Calculated properties

formula; symmetry; system; method; remark; result
Li2TiTeO6; Fm-3m, cubic; -; DD-r2SCANH; -; "onset energy of strong light absorption (abs. coeff. 10/μm) 5.216 eV; reflectivity at 589 nm 10.70 %; RI at 589 nm 1.972; 589 nm extinction coefficient 0.000; RI at 193 nm 2.229; 193 nm extinction coefficient 1.919"
SrMg2As2; I4/mmm, tetragonal; -; r2SCAN; -; "onset energy of strong light absorption (abs. coeff. 10/μm) 2.363 eV; reflectivity at 589 nm 34.16 %; RI at 589 nm 3.808; 589 nm extinction coefficient 0.138; RI at 193 nm 1.105; 193 nm extinction coefficient 2.156"
LiRhSe2; R-3m; -; rSCAN; -; "onset energy of strong light absorption (abs. coeff. 10/μm) 1.295 eV; reflectivity at 589 nm 43.14 %; RI at 589 nm 3.742; 589 nm extinction coefficient 1.959; RI at 193 nm 2.135; 193 nm extinction coefficient 1.793"
RbCsO; F-43m; -; LAK; -; "onset energy of strong light absorption (abs. coeff. 10/μm) 2.666 eV; reflectivity at 589 nm 15.43 %; RI at 589 nm 2.294; 589 nm extinction coefficient 0.003; RI at 193 nm 1.655; 193 nm extinction coefficient 0.988"
RbK2CuSe2; I4/mmm, tetragonal; -; SCAN+rVV10; -; "onset energy of strong light absorption (abs. coeff. 10/μm) 3.407 eV; reflectivity at 589 nm 12.16 %; RI at 589 nm 2.071; 589 nm extinction coefficient 0.013; RI at 193 nm 1.580; 193 nm extinction coefficient 1.044"
BaSn2S3; I4/mmm, tetragonal; -; HSE06; doubtful: the k-mesh, or the interpolation on it, may be too coarse; onset energy of strong light absorption (abs. coeff. 10/μm) 1.593 eV
LiSrAs; P63/mmc, hexagonal; -; mBJ; -; "onset energy of strong light absorption (abs. coeff. 10/μm) 2.620 eV; reflectivity at 589 nm 28.05 %; RI at 589 nm 3.242; 589 nm extinction coefficient 0.172; RI at 193 nm 1.353; 193 nm extinction coefficient 2.014"
AlSb2O4Br; P4/mmm, tetragonal; -; evGW0@r2SCAN; -; "onset energy of strong light absorption (abs. coeff. 10/μm) 3.964 eV; reflectivity at 589 nm 17.24 %; RI at 589 nm 2.420; 589 nm extinction coefficient 0.000; RI at 193 nm 2.928; 193 nm extinction coefficient 2.192"
Sr2AlNbO6; Fm-3m, cubic; -; DD-RSH-CAM; -; "onset energy of strong light absorption (abs. coeff. 10/μm) 6.407 eV; reflectivity at 589 nm 10.63 %; RI at 589 nm 1.968; 589 nm extinction coefficient 0.000; RI at 193 nm 2.778; 193 nm extinction coefficient 0.157"
Sr3Sc2O5Te; P4/mmm; -; r2SCAN+rVV10; -; "onset energy of strong light absorption (abs. coeff. 10/μm) 4.122 eV; reflectivity at 589 nm 15.50 %; RI at 589 nm 2.298; 589 nm extinction coefficient 0.000; RI at 193 nm 2.411; 193 nm extinction coefficient 1.494"
Ca2MgSe3; Immm; -; TASK; -; "onset energy of strong light absorption (abs. coeff. 10/μm) 4.824 eV; reflectivity at 589 nm 13.58 %; RI at 589 nm 2.167; 589 nm extinction coefficient 0.000; RI at 193 nm 2.647; 193 nm extinction coefficient 1.291"
SrMgAlNbO6; F-43m, cubic; -; GW (G0W0 from HSE06); -; "onset energy of strong light absorption (abs. coeff. 10/μm) 5.321 eV; reflectivity at 589 nm 11.89 %; RI at 589 nm 2.053; 589 nm extinction coefficient 0.000; RI at 193 nm 2.227; 193 nm extinction coefficient 1.894"
LaSeCl; F-43m, cubic; -; DD-r2SCANH; doubtful: the result may have an error that comes from the set-up or the analysis; "onset energy of strong light absorption (abs. coeff. 10/μm) 5.181 eV; reflectivity at 589 nm 14.16 %; RI at 589 nm 2.207; RI at 193 nm 2.450; 193 nm extinction coefficient 1.177"
ScSeCl; F-43m, cubic; -; evGW@r2SCAN; -; "onset energy of strong light absorption (abs. coeff. 10/μm) 4.044 eV; reflectivity at 589 nm 19.39 %; RI at 589 nm 2.573; 589 nm extinction coefficient 0.000; RI at 193 nm 1.545; 193 nm extinction coefficient 2.156"
KBiS2; P-3m1, trigonal; -; r2SCAN; -; "onset energy of strong light absorption (abs. coeff. 10/μm) 2.594 eV; reflectivity at 589 nm 28.48 %; RI at 589 nm 3.288; 589 nm extinction coefficient 0.013; RI at 193 nm 0.554; 193 nm extinction coefficient 1.357"
Sc3RbCu2O6; C2/m, monoclinic; -; CAM-B3LYP; -; "onset energy of strong light absorption (abs. coeff. 10/μm) 7.958 eV; reflectivity at 589 nm 8.212 %; RI at 589 nm 1.803; 589 nm extinction coefficient 0.000; RI at 193 nm 2.062; 193 nm extinction coefficient 0.000"
Rb2NaAlCl6; Fm-3m, cubic; -; r2SCAN; -; "onset energy of strong light absorption (abs. coeff. 10/μm) 6.855 eV; reflectivity at 589 nm 6.889 %; RI at 589 nm 1.712; 589 nm extinction coefficient 0.000; RI at 193 nm 2.029; 193 nm extinction coefficient 0.087"
Ba2MgSe3; Immm; -; revM06; -; "onset energy of strong light absorption (abs. coeff. 10/μm) 4.738 eV; reflectivity at 589 nm 13.68 %; RI at 589 nm 2.174; 589 nm extinction coefficient 0.000; RI at 193 nm 2.463; 193 nm extinction coefficient 1.008"
CsRbMgSe2; I-4m2; -; HSE06; -; "onset energy of strong light absorption (abs. coeff. 10/μm) 3.139 eV; reflectivity at 589 nm 14.68 %; RI at 589 nm 2.242; 589 nm extinction coefficient 0.003; RI at 193 nm 1.602; 193 nm extinction coefficient 1.024"
Rb2NaIrO6; Fm-3m, cubic; -; PBEsol; doubtful: two programs disagree under PBEsol; "onset energy of strong light absorption (abs. coeff. 10/μm) 1.228 eV; reflectivity at 589 nm 58.46 %; 589 nm extinction coefficient 3.156; 193 nm extinction coefficient 1.320"
K2HgTe2; I4/mmm, tetragonal; -; LDA; -; "onset energy of strong light absorption (abs. coeff. 10/μm) 2.774 eV; reflectivity at 589 nm 19.45 %; RI at 589 nm 2.572; 589 nm extinction coefficient 0.109; RI at 193 nm 1.165; 193 nm extinction coefficient 1.319"
NaAuF2; P63/mmc; -; HSE06; -; "onset energy of strong light absorption (abs. coeff. 10/μm) 3.537 eV; reflectivity at 589 nm 11.94 %; RI at 589 nm 2.056; 589 nm extinction coefficient 0.005; RI at 193 nm 1.514; 193 nm extinction coefficient 0.798"
CaHfIrAl; F-43m, cubic; -; LDA; -; "onset energy of strong light absorption (abs. coeff. 10/μm) 1.576 eV; reflectivity at 589 nm 64.61 %; RI at 589 nm 5.150; 589 nm extinction coefficient 4.514; RI at 193 nm 1.462; 193 nm extinction coefficient 2.221"
CsNaMgSe2; I-4m2; -; HSE06; -; "onset energy of strong light absorption (abs. coeff. 10/μm) 4.232 eV; reflectivity at 589 nm 12.15 %; RI at 589 nm 2.070; 589 nm extinction coefficient 0.000; RI at 193 nm 2.127; 193 nm extinction coefficient 1.289"
KO; P42/mnm, tetragonal; -; HSE06; -; "onset energy of strong light absorption (abs. coeff. 10/μm) 6.788 eV; reflectivity at 589 nm 4.113 %; RI at 589 nm 1.509; 589 nm extinction coefficient 0.000; RI at 193 nm 1.620; 193 nm extinction coefficient 0.068"
MgHgF4; P4/mmm, tetragonal; -; r2SCAN; -; "onset energy of strong light absorption (abs. coeff. 10/μm) 4.418 eV; reflectivity at 589 nm 6.095 %; RI at 589 nm 1.656; 589 nm extinction coefficient 0.000; RI at 193 nm 1.555; 193 nm extinction coefficient 0.363"
Sb3O4Br; P4/mmm, tetragonal; -; r2SCAN; -; "onset energy of strong light absorption (abs. coeff. 10/μm) 2.771 eV; reflectivity at 589 nm 24.43 %; RI at 589 nm 2.955; 589 nm extinction coefficient 0.019; RI at 193 nm 2.026; 193 nm extinction coefficient 1.940"
MgHfIrAl; F-43m, cubic; -; r2SCAN; -; "onset energy of strong light absorption (abs. coeff. 10/μm) 2.000 eV; reflectivity at 589 nm 51.41 %; RI at 589 nm 5.841; 589 nm extinction coefficient 1.132; RI at 193 nm 1.743; 193 nm extinction coefficient 2.392"
KBaSb; P4/nmm, tetragonal; -; PBEsol; -; "onset energy of strong light absorption (abs. coeff. 10/μm) 1.798 eV; reflectivity at 589 nm 37.38 %; RI at 589 nm 3.714; 589 nm extinction coefficient 1.225; RI at 193 nm 0.822; 193 nm extinction coefficient 1.123"
Rb2CsIrO6; Fm-3m, cubic; -; evGW0@PBEsol; -; "onset energy of strong light absorption (abs. coeff. 10/μm) 3.207 eV; reflectivity at 589 nm 17.30 %; RI at 589 nm 2.424; 589 nm extinction coefficient 0.000; RI at 193 nm 1.454; 193 nm extinction coefficient 0.004"
Sr2HfS4; I4/mmm, tetragonal; lattice parameters set to Ba2HfS4 values; HSE06; -; "onset energy of strong light absorption (abs. coeff. 10/μm) 3.039 eV; reflectivity at 589 nm 20.18 %; RI at 589 nm 2.631; 589 nm extinction coefficient 0.020; RI at 193 nm 2.264; 193 nm extinction coefficient 1.214"
CuAlO2; R-3m; -; PBEsol; -; "onset energy of strong light absorption (abs. coeff. 10/μm) 2.657 eV; reflectivity at 589 nm 19.63 %; RI at 589 nm 2.554; 589 nm extinction coefficient 0.283; RI at 193 nm 2.010; 193 nm extinction coefficient 0.819"